TlAuI3 (C2/m) was studied in r2SCAN+rVV10 shifted to the HSE06 gap, where its direct absorption onset at α = 10 μm⁻¹ equals 1.26 eV.
Sr3GeSe4 (Pmm2) was studied in r2SCAN+rVV10 shifted to the HSE06 gap, where its direct absorption onset at α = 10 μm⁻¹ equals 2.90 eV.
Within r2SCAN+rVV10 shifted to the HSE06 gap, C6H6N2OS2 (P21) is found to have a direct absorption onset at α = 10 μm⁻¹ of 3.55 eV.
Na3PaPu3Te8 (R-3m) was studied in r2SCAN+rVV10 shifted to the HSE06 gap, where its direct absorption onset at α = 10 μm⁻¹ equals 2.93 eV.
K3Pb2Cl8 (P-1) was studied in r2SCAN+rVV10 shifted to the HSE06 gap, where its direct absorption onset at α = 10 μm⁻¹ equals 3.92 eV.
Within r2SCAN+U shifted to the HSE06 gap, NiMnO(BO3) (Pc) is found to have a direct absorption onset at α = 10 μm⁻¹ of 3.06 eV.
Within r2SCAN+rVV10 shifted to the HSE06 gap, K2PbCeS4 (P2/m) is found to have a direct absorption onset at α = 10 μm⁻¹ of 2.55 eV and a linear absorption coefficient (direct transitions, 589 nm) of 6.3 per μm.
Within r2SCAN shifted to the HSE06 gap, Ba2PoO4 (I4/mmm) is found to have a direct absorption onset at α = 10 μm⁻¹ of 2.43 eV.
TaOF3 (Cmcm) was studied in r2SCAN+rVV10 shifted to the HSE06 gap, where its direct absorption onset at α = 10 μm⁻¹ equals 5.55 eV.
Bi2CoO5 (C2/c) was studied in r2SCAN+U shifted to the HSE06 gap, where its direct absorption onset at α = 10 μm⁻¹ equals 0.88 eV.
C14H24N6Rb2 (P-1) was studied in r2SCAN+rVV10 shifted to the HSE06 gap, where its direct absorption onset at α = 10 μm⁻¹ equals 2.84 eV and its linear absorption coefficient (direct transitions, 589 nm) equals 1.8 per μm.
TlAgFeCl5 (C2/c) was studied in r2SCAN+U+rVV10 shifted to the HSE06 gap, where its direct absorption onset at α = 10 μm⁻¹ equals 2.03 eV.
MnPuCl6 (C2/m) was studied in r2SCAN+U+rVV10 shifted to the HSE06 gap, where its direct absorption onset at α = 10 μm⁻¹ equals 2.72 eV and its linear absorption coefficient (direct transitions, 589 nm) equals 8.5 per μm.
Within r2SCAN shifted to the HSE06 gap, SrGaSbO (P63mc) is found to have a direct absorption onset at α = 10 μm⁻¹ of 2.76 eV.
Within r2SCAN+rVV10 shifted to the HSE06 gap, C18H12CuN2O2 (P21/c) is found to have a direct absorption onset at α = 10 μm⁻¹ of 3.17 eV.
Within r2SCAN shifted to the HSE06 gap, Rb3La2PuO6 (C2/m) is found to have a direct absorption onset at α = 10 μm⁻¹ of 5.77 eV.
Within r2SCAN+rVV10 shifted to the HSE06 gap, C36H16N4O2 (P-1) is found to have a direct absorption onset at α = 10 μm⁻¹ of 1.34 eV.
Within r2SCAN+U shifted to the HSE06 gap, NaCaFe2Si4O12 (P1) is found to have a direct absorption onset at α = 10 μm⁻¹ of 4.41 eV.
Within r2SCAN+U shifted to the HSE06 gap, Mg3CoO4 (Cmmm) is found to have a direct absorption onset at α = 10 μm⁻¹ of 6.13 eV.
Within r2SCAN shifted to the HSE06 gap+SOC, CaBiSe2F (P4/nmm) is found to have a direct absorption onset at α = 10 μm⁻¹ of 1.15 eV.
Within r2SCAN shifted to the HSE06 gap, Sr2CuAgP2 (P-6m2) is found to have a direct absorption onset at α = 10 μm⁻¹ of 2.41 eV.
CdFe2AsO4 (C2/c) was studied in r2SCAN+U shifted to the HSE06 gap, where its direct absorption onset at α = 10 μm⁻¹ equals 0.93 eV and its linear absorption coefficient (direct transitions, 589 nm) equals 19 per μm.
Within r2SCAN+U+rVV10 shifted to the HSE06 gap, Li2CaMoCl8 (P-1) is found to have a direct absorption onset at α = 10 μm⁻¹ of 3.82 eV.
Within r2SCAN+rVV10 shifted to the HSE06 gap, C23H12OS2 (C2) is found to have a direct absorption onset at α = 10 μm⁻¹ of 1.44 eV.